{"formula": "tetragonal Mn2CoZn", "sg": "P42/mnm", "xc": "r²SCAN", "maximum atomic magnetic moment μ_max [μ_B]": 3.48, "saturation magnetic polarisation J_s [T]": 0.00, "absolute spin polarisation at the Fermi level [%]": 0.00, "energy by which FM order is favored over the best competing order [meV per magnetic atom]": -119}
{"formula": "orthorhombic Bi2Co2O5", "sg": "Pca21", "xc": "r²SCAN+U+rVV10", "maximum atomic magnetic moment μ_max [μ_B]": 2.45, "saturation magnetic polarisation J_s [T]": 0.00, "energy by which FM order is favored over the best competing order [meV per magnetic atom]": -62}
{"formula": "monoclinic Bi2Cu2O5", "sg": "C2/c", "xc": "r²SCAN+rVV10", "maximum atomic magnetic moment μ_max [μ_B]": 0.57, "saturation magnetic polarisation J_s [T]": 0.00, "energy by which FM order is favored over the best competing order [meV per magnetic atom]": -76}
{"formula": "trigonal MgRu", "sg": "P321", "xc": "r²SCAN", "remark": "the magnetic order is undecided", "maximum atomic magnetic moment μ_max [μ_B]": 0.36, "saturation magnetic polarisation J_s [T]": 0.00, "absolute spin polarisation at the Fermi level [%]": 0.00, "energy by which FM order is favored over the best competing order [meV per magnetic atom]": -1}
{"formula": "tetragonal FePtBe2", "sg": "I4/mmm", "xc": "r²SCAN", "maximum atomic magnetic moment μ_max [μ_B]": 2.68, "saturation magnetic polarisation J_s [T]": 0.00, "absolute spin polarisation at the Fermi level [%]": 0.00, "energy by which FM order is favored over the best competing order [meV per magnetic atom]": -28}
{"formula": "orthorhombic BeMnAl2O6", "sg": "Pnma", "xc": "HSE", "maximum atomic magnetic moment μ_max [μ_B]": 2.54, "saturation magnetic polarisation J_s [T]": 0.00, "energy by which FM order is favored over the best competing order [meV per magnetic atom]": -2}
{"formula": "MnSiO4", "sg": "I41md", "xc": "HSE", "maximum atomic magnetic moment μ_max [μ_B]": 2.53, "saturation magnetic polarisation J_s [T]": 0.00, "energy by which FM order is favored over the best competing order [meV per magnetic atom]": -14}
{"formula": "Ti3VN4", "sg": "Pm-3m", "xc": "GGA-PBEsol", "maximum atomic magnetic moment μ_max [μ_B]": 0.89, "saturation magnetic polarisation J_s [T]": 0.00, "absolute spin polarisation at the Fermi level [%]": 0.00, "energy by which FM order is favored over the best competing order [meV per magnetic atom]": -21}